Calculated properties

When a (0001) slab of RbKBi(BO3)(CO3) in #166 (against: Si) is calculated with r2SCAN+rVV10, the semi-local DFT ionization potential (IP) is 3.84 eV and the semilocal EA is 0.06 eV.
We ran r2SCAN+rVV10 on a (1 0 1) slab of BaZrSe3 in #62 (against: TiO2) and found that its semi-local DFT ionization potential (IP) is 5.05 eV and its semilocal EA is 4.45 eV.
We ran r2SCAN+rVV10 on a (01-12) slab of LiBiF6 in #148 and found that its semi-local DFT ionization potential (IP) is 11.08 eV and its semilocal EA is 7.08 eV.
When a (0 1 0) slab of Mg2CdTe3 in #36 is calculated with r2SCAN+rVV10, the semi-local DFT ionization potential (IP) is 5.98 eV and the semilocal EA is 3.67 eV.
When a (1 1 0) slab of Li2BiTaO6 in #13 is calculated with r2SCAN+rVV10, the semi-local DFT ionization potential (IP) is 7.54 eV and the semilocal EA is 5.38 eV.
When a (01-12) slab of Ba2NdSbO6 in #148 is calculated with r2SCAN (remark: 4f levels left out), the semi-local DFT ionization potential (IP) is 4.84 eV and the semilocal EA is 0.04 eV.
We ran r2SCAN on a (0 0 1) slab of Cs2SnF4 in #62 and found that its semi-local DFT ionization potential (IP) is 3.48 eV and its semilocal EA is 0.81 eV.
We ran r2SCAN on a (1 1 -2) slab of La8O8NS2F in #10 and found that its semi-local DFT ionization potential (IP) is 4.02 eV and its semilocal EA is 1.57 eV.
When a (10-11) slab of Rb4Y3BiO8 in #194 is calculated with r2SCAN+rVV10 (remark: about 0.5 eV more on a face of like energy; a learned potential puts a cut that couldn't be used 0.08 J/m² lower), the semi-local DFT ionization potential (IP) is 3.81 eV and the semilocal EA is 0.67 eV.
We ran r2SCAN+rVV10 on a (1 0 0) slab of NiSnF8 in #2 and found that its semi-local DFT ionization potential (IP) is 10.24 eV and its semilocal EA is 9.37 eV.
We ran r2SCAN+rVV10 on a (1 1 0) slab of Ga2MoO6 in #136 and found that its semi-local DFT ionization potential (IP) is 7.82 eV and its semilocal EA is 6.82 eV.
When the (010) surface of Na2BiTaO6 in P21/c is calculated with r2SCAN+rVV10, the semi-local DFT ionization potential (IP) is 6.71 eV and the semilocal EA is 4.83 eV.
We ran r2SCAN+rVV10 on a (0 1 0) slab of NiMnF8 in #13 and found that its semi-local DFT ionization potential (IP) is 10.16 eV and its semilocal EA is 8.99 eV.
When a (0 1 0) slab of Li2GaAlTe2Se2 in #7 (against: water) is calculated with r2SCAN+rVV10, the semi-local DFT ionization potential (IP) is 5.97 eV and the semilocal EA is 3.62 eV.
When the (110) surface of LiBa3LaTeO8 in Cmcm is calculated with r2SCAN+rVV10 (remark: the crystal distorts in a learned potential), the semi-local DFT ionization potential (IP) is 3.64 eV and the semilocal EA is 0.33 eV.
When the (100) surface of In(SeO4)(OH) in P-1 (against: Si) is calculated with r2SCAN+rVV10 (remark: about 0.9 eV less on a face of like energy), the semi-local DFT ionization potential (IP) is 9.82 eV and the semilocal EA is 6.23 eV.
We ran r2SCAN+rVV10 on a (0001) slab of Li2PbTeO6 in #148 and found that its semi-local DFT ionization potential (IP) is 7.10 eV and its semilocal EA is 4.73 eV.
We ran r2SCAN+rVV10 on a (0 0 1) slab of V2W2MoO14 in #59 (remark: the crystal distorts in a learned potential) and found that its semi-local DFT ionization potential (IP) is 8.11 eV and its semilocal EA is 7.07 eV.
When a (0 0 1) slab of Ac2MgSiN4 in #11 is calculated with r2SCAN+rVV10 (remark: from the mean of two faces 0.8 eV apart), the semi-local DFT ionization potential (IP) is 2.86 eV and the semilocal EA is 1.67 eV.
We ran r2SCAN+rVV10 on a (0 1 0) slab of columbite-type ZnV2O6 and found that its semi-local DFT ionization potential (IP) is 8.67 eV and its semilocal EA is 6.23 eV.
When a (0 2 1) slab of ZnMo3F20 in #2 is calculated with r2SCAN+U+rVV10 (remark: about 0.8 eV more on a face of like energy), the semi-local DFT ionization potential (IP) is 9.32 eV and the semilocal EA is 6.89 eV.
When a (0 0 1) slab of alpha-LaB3O6 (against: Si) is calculated with r2SCAN, the semi-local DFT ionization potential (IP) is 6.88 eV and the semilocal EA is 1.45 eV.
When the (001) surface of CsMgAs in P4/nmm is calculated with r2SCAN+rVV10, the semi-local DFT ionization potential (IP) is 1.52 eV and the semilocal EA is 0.15 eV.
When a (0 1 0) slab of CuAlTe2 in #26 is calculated with r2SCAN+rVV10, the semi-local DFT ionization potential (IP) is 4.66 eV and the semilocal EA is 3.43 eV.
We ran r2SCAN on a (1 1 0) slab of Cs2MgGeTe2Se2 in #113 and found that its semi-local DFT ionization potential (IP) is 3.27 eV and its semilocal EA is 1.54 eV.
When a (0001) slab of BaZn3O4 in #152 is calculated with r2SCAN+rVV10, the semi-local DFT ionization potential (IP) is 4.04 eV and the semilocal EA is 2.15 eV.
When a (1 0 0) slab of Y4C3 in #220 is calculated with r2SCAN+rVV10, the semi-local DFT ionization potential (IP) is 3.28 eV and the semilocal EA is 2.56 eV.
We ran r2SCAN+rVV10 on a (1 1 1) slab of Li2FeO4 in #227 (remark: a learned potential puts a cut that couldn't be used 0.43 J/m² lower) and found that its semi-local DFT ionization potential (IP) is 4.72 eV and its semilocal EA is 3.65 eV.
We ran r2SCAN+rVV10 on the (001) surface of Cr2TiO8 in C2/m and found that its semi-local DFT ionization potential (IP) is 8.76 eV and its semilocal EA is 6.96 eV.
We ran r2SCAN+rVV10 on a (1 1 0) slab of Mg3ZnTe4 in #215 (against: water) and found that its semi-local DFT ionization potential (IP) is 5.95 eV and its semilocal EA is 3.55 eV.
We ran r2SCAN+rVV10 on the (100) surface of Cs2MgZnAs2 in P-4m2 and found that its semi-local DFT ionization potential (IP) is 3.01 eV and its semilocal EA is 2.15 eV.
When a (0001) slab of Li2CaHf2N4 in #166 is calculated with r2SCAN+rVV10, the semi-local DFT ionization potential (IP) is 2.33 eV and the semilocal EA is 0.93 eV.